DFT results

Crystal; Space group; Case; Method; Remark; Result
aqueous conversion of [Mg(C3H2O4)(H2O)4] (octahedral, singlet, ligand bound by 2 carboxyl O) to [Mg(C3H2O4)(H2O)3] (trigonal bipyramidal, singlet, ligand bound by 2 carboxyl O); -; "balanced by liquid water; ligand, in any protonation state: malonate"; LC-ωPBE-D3(BJ)/SMD//B3LYP-D4 with no outer waters; not checked against measurements; standard Gibbs energy change at 25 °C 6.4 kJ/mol
a stack of amorphous ZrO2 between TiN(001) electrodes with 5.2 more O per nm²; -; interface 2; DFT-PBEsol; "one small model of the interface; the same calculation in HSE06 failed its lab check on electron barriers"; hole barrier from the Fermi level to the oxide's VBM 2.09 eV
reaction H2* → 2 H* on Al-terminated θ-CuAl2(001) precovered with 8.2 CH3 per nm²; -; cell cross-section 1.46 nm^2; r2SCAN+rVV10//rev-vdW-DF2; "the same calculation in rev-vdW-DF2 missed its lab check on clean surfaces' barriers; the surface itself rearranges"; "activation barrier from the adsorbed reactant 0.94 eV; reverse activation barrier from the separately adsorbed products 1.19 eV; energy of the transition state relative to the gas-phase reactant 0.89 eV; energy of the transition state less that on the clean surface, both relative to the gas 0.38 eV"
barium-doped o-HfO2 (Pbcn), dopant content 3.12% of cation sites, compensating oxygen-vacancy content 1.56% of oxygen sites; -; polar-phase (001) in-plane lattice, ε∥ = -1%, this phase in its lowest-energy epitaxial orientation, single quasirandom Hf31BaO63 supercell; r2SCAN+rVV10; -; "effective coordination number of Ba 6.1; mean bond length of Ba 2.586 Å; effective coordination number of Hf 5.7; mean bond length of Hf 2.080 Å; effective coordination number of O 2.8; mean bond length of O 2.081 Å"
Ru(0001), with a quarter layer of O in hcp hollows (2×2); -; "surface Ru atom (bonded to H, O and 9 Ru; 1.1 Å below the adsorbate-free surface's top heavy atom; one of 2 alike) beside reacted SiHCl3 (split into Cl2Si (on O and Ru), H (on Ru) and Cl (on Ru)), coverage 0.99 per nm²"; RPBE ΔSCF on r2SCAN+rVV10 geometries; "its lab check passed, but had no case like this; other products may be lower"; "core-level Ru 3d5/2 binding energy (from the Fermi level, calibrated to one measured line) 280.03 eV; core-level Ru 3d5/2 binding-energy shift (relative to the substrate's own line) 0.03 eV"
3C-SiC; F-43m; silicon monovacancy (V_Si), +2 charge state, excluding phonon scattering by free carriers; r2SCAN + T-matrix and Boltzmann transport; "this method missed its lab check on dopants that give free carriers; the defect's scattering is probably a little low; may not be converged in the phonon mesh; the change in the bonds probably reaches beyond the atoms calculated; rough, as its electronic state depends on the k-points; a lower structure may have been missed; this charge state may not be the stable one"; "threshold defect concentration (lowering the lattice thermal conductivity at 300 K by 10%) 3.2e+18 cm⁻³; threshold defect concentration (lowering the lattice thermal conductivity at 300 K by 50%) 4.6e+19 cm⁻³"
Ta(NH)Br3(ads) → Ta(NH)Br2(ads) + Br(ads) on ε-TaN(10-11) (N termination); -; -; harmonic transition-state theory on optB88-vdW//rev-vdW-DF2; the same calculation in rev-vdW-DF2 missed its lab check on barriers; "log10 of the forward rate constant in s⁻¹ (200 °C) 11.5; log10 of the forward rate constant in s⁻¹ (300 °C) 11.6; log10 of the forward rate constant in s⁻¹ (400 °C) 11.7; log10 of the backward rate constant in s⁻¹ (300 °C, per site at unit coverages) 1.1"
amorphous Si3N4 with 4.3 NH2 and 4.3 NH per nm²; -; "reaction N-H* + MoCl5 → N-MoCl4* + HCl at a full inhibitor layer of hexafluoroacetylacetone (enol) (bound by Hhfac + NH2* → C5HO2F6* + NH3; 1.7 per nm²), less one molecule per cell,, 1.16 nm² cell"; r2SCAN+rVV10; "one patch of a glass that a learned potential made; the slab has a lower form"; "reacting Mo-N distance at the transition state 2.02 Å; reacting N-H distance at the transition state 1.50 Å; reacting Mo-Cl distance at the transition state 3.31 Å; reacting H-Cl distance at the transition state 1.43 Å"
pristine Cu(111); -; "tricarbonyl(2,3-dimethylbutadiene)ruthenium adsorbed on a full inhibitor layer of 3-hexyne (bound by hexyne → C6H9* + ½ H2; 2.7 per nm²), 1.48 nm² supercell, gas pressure 10 Pa"; transition-state theory on optB88-vdW//r2SCAN+rVV10; "not checked against measurements; with estimated vibrations"; log10 of the equilibrium fractional coverage by the intact molecule, ignoring reactions (250 °C) -8.0
(101) twin boundary of C54 TiSi2 with an interstitial B atom; -; areal solute density 1/0.80 nm⁻², indices referred to a cell with a < b < c; RPBE; not checked against measurements; segregation energy from an interstitial site in bulk TiSi2 (negative if bound) (most stable site) 0.18 eV
amorphous indium gallium oxide with an atomic In:Ga ratio of 3:1; -; "In atom (bonded to 6 O; 3.98 Å from the defect) at an O vacancy (charge 0; the missing O was bonded to 3 In and 1 Ga; nearest metals In at 1.9 Å, In at 2.2 Å, In at 2.5 Å, Ga at 3.1 Å and Ga at 3.5 Å)"; HSE06 on r2SCAN geometries; "such values missed their lab check, which had only other elements; a learned potential made the glass; it may ionize in a larger cell; includes a lasting rearrangement of the glass; the sign means little, as η is near 1"; quadrupole coupling C_Q of ¹¹⁵In -184 MHz
Ne + Hg system (two neutral atoms in free space); -; lowest potential curve found, separated-atom asymptote set to zero; scalar-relativistic PBE0; not checked against measurements; "interaction energy (1.2 Å apart) 43.89 eV; interaction energy (1.3 Å apart) 28.74 eV; interaction energy (1.4 Å apart) 18.98 eV; interaction energy (1.5 Å apart) 12.67 eV; interaction energy (1.6 Å apart) 8.558 eV; interaction energy (1.8 Å apart) 4.033 eV"
(Zn, Ta)-codoped w-AlN with Zn on 8.33% and Ta on 4.17% of cation sites; -; cell and ions relaxed to zero stress, one Al42Zn4Ta2N48 SQS cell, single ferroelectric domain; DFT-HSE06; the same calculation in r2SCAN+rVV10 missed its lab check; "piezoelectric constant d33 6.4 pm/V; piezoelectric constant d31 -2.5 pm/V; piezoelectric constant d15 -2.7 pm/V; piezoelectric constant d33,f of a clamped film (along c) 4.67 pm/V"
low-density non-crystalline InGaZnO4 (mass density 5.24 g/cm³); -; "O atom (bonded to 2 In and 2 Zn; to 1 In and 2 Zn without the defect; 3.43 Å from the defect) at interstitial H (charge -1; as a hydroxyl; nearest metals Zn at 2.4 Å, Zn at 2.5 Å, Zn at 2.6 Å, In at 3.1 Å and Ga at 3.3 Å)"; HSE06 on r2SCAN geometries; "such values missed their lab check; a learned potential made the glass; metals trap two of the electrons, and in HSE06 such forms are almost never as stable as charge +1; includes a lasting rearrangement of the glass; the sign means little, as η is near 1"; quadrupole coupling C_Q of ¹⁷O -3.74 MHz
gaseous YMe2(OH); -; name: hydroxodimethylyttrium; binary-encounter-Bethe (BEB) theory on Hartree-Fock orbitals with an ωB97M-V threshold; "not checked against measurements; Hartree-Fock's electronic state may differ from DFT's"; "total electron-impact ionization cross section at 70 eV 13.0 Å²; total electron-impact ionization cross section at 100 eV 12.6 Å²; total electron-impact ionization cross section at 200 eV 9.94 Å²; total electron-impact ionization cross section at 500 eV 5.83 Å²; total electron-impact ionization cross section at 1000 eV 3.53 Å²"
N2–ScSi(010) adsorption system (scandium/silicon surface termination, Miller indices in the c < a < b setting); -; -; detailed balance with unit sticking on optB88-vdW//rev-vdW-DF2; the same calculation in rev-vdW-DF2 missed its lab check on binding energies; "log10 of the desorption rate constant in s⁻¹ (200 °C) 7.6; log10 of the desorption rate constant in s⁻¹ (300 °C) 9.0; log10 of the desorption rate constant in s⁻¹ (400 °C) 10.0"